cubic Be5Zn (#216)
functional: HSE06
ν_VRH: 0.129
longitudinal wave velocity of the polycrystalline aggregate: 8.956 km/s
transverse sound velocity vt of the polycrystalline aggregate: 5.845 km/s
Debye temperature from elastic constants: 915.2 K

cubic RuTaVW (#216)
functional: r²SCAN
ν_VRH: 0.318
longitudinal wave velocity of the polycrystalline aggregate: 5.336 km/s
transverse sound velocity vt of the polycrystalline aggregate: 2.755 km/s
Debye temperature from elastic constants: 371.2 K

cubic Lu3Zr (#221)
functional: LDA
ν_VRH: 0.268
longitudinal wave velocity of the polycrystalline aggregate: 3.281 km/s
transverse sound velocity vt of the polycrystalline aggregate: 1.848 km/s
Debye temperature from elastic constants: 211.1 K

cubic N4YZr3 (#221)
functional: PBEsol
ν_VRH: 0.227
longitudinal wave velocity of the polycrystalline aggregate: 8.086 km/s
transverse sound velocity vt of the polycrystalline aggregate: 4.808 km/s
Debye temperature from elastic constants: 686.3 K

cubic CMgY3 (#221)
functional: PBEsol
ν_VRH: 0.283
longitudinal wave velocity of the polycrystalline aggregate: 5.249 km/s
transverse sound velocity vt of the polycrystalline aggregate: 2.889 km/s
Debye temperature from elastic constants: 332.6 K

cubic Ba2MgO6Se (#225)
functional: AM05
ν_VRH: 0.241
longitudinal wave velocity of the polycrystalline aggregate: 6.031 km/s
transverse sound velocity vt of the polycrystalline aggregate: 3.522 km/s
Debye temperature from elastic constants: 500.4 K

SrCaAuAl (Amm2)
functional: PBEsol
ν_VRH: 0.333
longitudinal wave velocity of the polycrystalline aggregate: 3.161 km/s
transverse sound velocity vt of the polycrystalline aggregate: 1.581 km/s
Debye temperature from elastic constants: 173.4 K

Mo3Ni (Pm-3n)
functional: HISS
ν_VRH: 0.322
longitudinal wave velocity of the polycrystalline aggregate: 6.598 km/s
transverse sound velocity vt of the polycrystalline aggregate: 3.380 km/s
Debye temperature from elastic constants: 467.9 K

cubic Hf3OZr (#221)
functional: vdW-DF3-opt1
ν_VRH: 0.276
longitudinal wave velocity of the polycrystalline aggregate: 4.580 km/s
transverse sound velocity vt of the polycrystalline aggregate: 2.549 km/s
Debye temperature from elastic constants: 323.9 K

cubic Cs3FO4S (#215)
functional: PBEsol
ν_VRH: 0.305
longitudinal wave velocity of the polycrystalline aggregate: 3.199 km/s
transverse sound velocity vt of the polycrystalline aggregate: 1.695 km/s
Debye temperature from elastic constants: 199.3 K

cubic F6PdSr (#225)
functional: LDA
ν_VRH: 0.351

TiPd7 (Fm-3m)
functional: HISS
ν_VRH: 0.330
longitudinal wave velocity of the polycrystalline aggregate: 5.041 km/s
transverse sound velocity vt of the polycrystalline aggregate: 2.538 km/s
Debye temperature from elastic constants: 345.1 K

rock-salt SrSe (Fm-3m)
functional: LDA
ν_VRH: 0.240
longitudinal wave velocity of the polycrystalline aggregate: 4.382 km/s
transverse sound velocity vt of the polycrystalline aggregate: 2.562 km/s
Debye temperature from elastic constants: 275.7 K

cubic AlTaTiW (#216)
functional: PBEsol
ν_VRH: 0.355
longitudinal wave velocity of the polycrystalline aggregate: 4.909 km/s
transverse sound velocity vt of the polycrystalline aggregate: 2.330 km/s
Debye temperature from elastic constants: 309.1 K

Ca3SiO5 (P-43m)
functional: HSE06
ν_VRH: 0.318
longitudinal wave velocity of the polycrystalline aggregate: 7.424 km/s
transverse sound velocity vt of the polycrystalline aggregate: 3.838 km/s
Debye temperature from elastic constants: 534.7 K

cubic CSiTi3 (#221)
functional: HSE06
ν_VRH: 0.478
longitudinal wave velocity of the polycrystalline aggregate: 6.578 km/s
transverse sound velocity vt of the polycrystalline aggregate: 1.360 km/s
Debye temperature from elastic constants: 193.5 K

YTiAl4 (F-43m)
functional: HISS
ν_VRH: 0.204
longitudinal wave velocity of the polycrystalline aggregate: 7.358 km/s
transverse sound velocity vt of the polycrystalline aggregate: 4.486 km/s
Debye temperature from elastic constants: 563.9 K

cubic Pd7Zn (#225)
functional: PBEsol
ν_VRH: 0.361
longitudinal wave velocity of the polycrystalline aggregate: 4.847 km/s
transverse sound velocity vt of the polycrystalline aggregate: 2.262 km/s
Debye temperature from elastic constants: 311.9 K

γ-CuI (#216), under 0.5 GPa pressure
functional: LDA
ν_VRH: 0.360
longitudinal wave velocity of the polycrystalline aggregate: 3.636 km/s
transverse sound velocity vt of the polycrystalline aggregate: 1.702 km/s
Debye temperature from elastic constants: 194.8 K
experimental value: CuI (zincblende, F-43m) at ambient pressure: longitudinal speed of sound = 2.797 km/s (single crystal, 300 K, Hill average of single-crystal constants, ultrasonic pulse), Debye temperature = 181 K

orthorhombic Mo2PtRh (#65)
functional: PBEsol
ν_VRH: 0.266
longitudinal wave velocity of the polycrystalline aggregate: 6.137 km/s
transverse sound velocity vt of the polycrystalline aggregate: 3.466 km/s
Debye temperature from elastic constants: 469.8 K

pyrite-type MgTe2 (Pa-3)
functional: r²SCAN
ν_VRH: 0.247
longitudinal wave velocity of the polycrystalline aggregate: 3.800 km/s
transverse sound velocity vt of the polycrystalline aggregate: 2.204 km/s
Debye temperature from elastic constants: 235.5 K

pyrite-type As2Pd
functional: PET-OMAD-S (machine-learned potential)
ν_VRH: 0.300
longitudinal wave velocity of the polycrystalline aggregate: 4.934 km/s
transverse sound velocity vt of the polycrystalline aggregate: 2.638 km/s
Debye temperature from elastic constants: 335.1 K

tetragonal AuNi2 (#139)
functional: PBEsol
ν_VRH: 0.365
longitudinal wave velocity of the polycrystalline aggregate: 4.506 km/s
transverse sound velocity vt of the polycrystalline aggregate: 2.076 km/s
Debye temperature from elastic constants: 298.8 K

cubic Hf3NTa (#221)
functional: PBEsol
ν_VRH: 0.259
longitudinal wave velocity of the polycrystalline aggregate: 4.745 km/s
transverse sound velocity vt of the polycrystalline aggregate: 2.705 km/s
Debye temperature from elastic constants: 347.5 K

cubic CNZr8 (#225)
functional: PBEsol
ν_VRH: 0.282
longitudinal wave velocity of the polycrystalline aggregate: 5.923 km/s
transverse sound velocity vt of the polycrystalline aggregate: 3.264 km/s
Debye temperature from elastic constants: 407.7 K

TiMoSi2 (Pmm2)
functional: PBEsol
ν_VRH: 0.300
longitudinal wave velocity of the polycrystalline aggregate: 7.002 km/s
transverse sound velocity vt of the polycrystalline aggregate: 3.742 km/s
Debye temperature from elastic constants: 512.9 K

cubic GaTi6Zn (#200)
functional: PBEsol
ν_VRH: 0.250
longitudinal wave velocity of the polycrystalline aggregate: 6.318 km/s
transverse sound velocity vt of the polycrystalline aggregate: 3.650 km/s
Debye temperature from elastic constants: 483.1 K

cubic Nb3Pd (#223)
functional: PET-OMAD-S (machine-learned potential)
ν_VRH: 0.329
longitudinal wave velocity of the polycrystalline aggregate: 5.322 km/s
transverse sound velocity vt of the polycrystalline aggregate: 2.685 km/s
Debye temperature from elastic constants: 349.2 K

cubic RuZn6 (#225)
functional: PBEsol
ν_VRH: 0.301
longitudinal wave velocity of the polycrystalline aggregate: 4.984 km/s
transverse sound velocity vt of the polycrystalline aggregate: 2.661 km/s
Debye temperature from elastic constants: 361.4 K

antiperovskite Cr3GaN (#221)
functional: r²SCAN
ν_VRH: 0.299
longitudinal wave velocity of the polycrystalline aggregate: 7.638 km/s
transverse sound velocity vt of the polycrystalline aggregate: 4.092 km/s
Debye temperature from elastic constants: 611.7 K

cubic AlCa3N (#221)
functional: LDA
ν_VRH: 0.216
longitudinal wave velocity of the polycrystalline aggregate: 6.703 km/s
transverse sound velocity vt of the polycrystalline aggregate: 4.035 km/s
Debye temperature from elastic constants: 471.4 K

VIr7 (Fm-3m)
functional: HSEsol
ν_VRH: 0.217
longitudinal wave velocity of the polycrystalline aggregate: 6.052 km/s
transverse sound velocity vt of the polycrystalline aggregate: 3.637 km/s
Debye temperature from elastic constants: 502.3 K